Formula & Theory & Energy of formation [eV per atom] & experiment \\
\hline
gallium arsenide & rev-vdW-DF2 & -0.33 & formation enthalpy -74 kJ/mol (zincblende) \\